When the (11-20) surface of 4H-ZnS in P63mc (3.8 Å film) is calculated with DFT (PBE), the ionization energy is 6.23 eV. In experiments on ZnS (phase not stated), the ionisation energy is 7.6 eV.
When the (110) surface of thortveitite (Sc2Si2O7) in C2/m (15.2 Å film) is calculated with DFT-LDA, the ionization energy is 7.56 eV.
When a (11-20)-oriented rhombohedral ordered AlP0.5As0.5 surface in R3m (7.9 Å thick film) is calculated with HSE06 hybrid DFT, the ionization energy is 6.02 eV.
When a (010)-oriented monoclinic GeSi2N4 surface in P2_1/m (7.5 Å thick film) is calculated with DFT (PBEsol), the ionization energy is 5.76 eV.
When the (101) surface of Bi2O2Se in I4/mmm (7.4 Å film) is calculated with DFT (PBEsol), the ionization energy is 4.77 eV. Experimentally, Bi2O2Se (I4/mmm) has an ionisation energy of 5.1 eV (n-type, valence band level).
We ran rev-vdW-DF2 on a 2D sheet of trigonal Ge2Sb2S5 in P-3m1 (2-layer stack) and found that its ionization energy is 5.59 eV.
We ran PBE0@PBE on a 2D sheet of 2H-PbI2 (3-layer stack) and found that its ionization energy is 7.10 eV.
When the (010) surface of Sb4Se3Te3 in C2/m (8.3 Å film) is calculated with HSE06 hybrid DFT, the ionization energy is 5.24 eV.
When a (001)-oriented rock-salt MgO surface (4.2 Å thick film) is calculated with PBE+D3, the ionization energy is 5.14 eV. Measurements on MgO (Fm-3m) find an ionisation energy of 6.7 eV (MIES).
We ran r2SCAN meta-GGA on a 2D sheet of Sn3S3TeSe2 (remark: doubtful) and found that its ionization energy is 6.38 eV.
We ran HSE06@PBE on a (10-11)-oriented trigonal CaZn2As2 surface in P-3m1 (12.9 Å thick film) and found that its ionization energy is 5.05 eV.
We ran PBE+D3(BJ) on a (11-20)-oriented hexagonal KCaCO3F surface in P-6m2 (7.6 Å thick film) and found that its ionization energy is 5.52 eV.